We ran PET-OMat-S (machine-learned potential) on MgSc5Se6 (C2/m) (remark: without LO-TO splitting) and found that its top zone-centre optical mode is 239 1/cm. When Mg2Ru2P (P4/mbm) is calculated with PBEsol (remark: without LO-TO splitting), the top zone-centre optical mode is 428 1/cm. When Tl2ZnSiTe4 (I-42m) is calculated with PBEsol (remark: without LO-TO splitting), the top zone-centre optical mode is 335 1/cm. When YTlSeTe (P-6m2) is calculated with PBEsol (remark: without LO-TO splitting), the top zone-centre optical mode is 207 1/cm. We ran MACE-MPA-0 (machine-learned potential) on SrAgVTe3 (P21/m) (remark: without LO-TO splitting) and found that its top zone-centre optical mode is 171 1/cm. We ran PBEsol on Ag3GeS4 (Pmn21) (remark: without LO-TO splitting) and found that its top zone-centre optical mode is 356 1/cm. When Pt5Cu (C2/m) is calculated with MACE-MPA-0 (machine-learned potential) (remark: without LO-TO splitting), the top zone-centre optical mode is 194 1/cm. When Bi2AsSe (R-3m) is calculated with MACE-MPA-0 (machine-learned potential) (remark: doubtful: it relaxed to a cell whose proportions differ from the given one's by over 8%; without LO-TO splitting), the top zone-centre optical mode is 141 1/cm. When TiMo2RuN4 (P-3m1) is calculated with PET-MAD-S 1.6 (machine-learned potential) (remark: without LO-TO splitting), the top zone-centre optical mode is 552 1/cm. When Sc5Pt4Ga (P4/mmm) is calculated with PET-MAD-S 1.6 (machine-learned potential) (remark: without LO-TO splitting), the top zone-centre optical mode is 269 1/cm. When Nb2MnPd (P4/mmm) is calculated with PBEsol (remark: without LO-TO splitting), the top zone-centre optical mode is 238 1/cm. We ran PBEsol on Ta2Ni3 (P4/nmm) (remark: without LO-TO splitting) and found that its top zone-centre optical mode is 251 1/cm.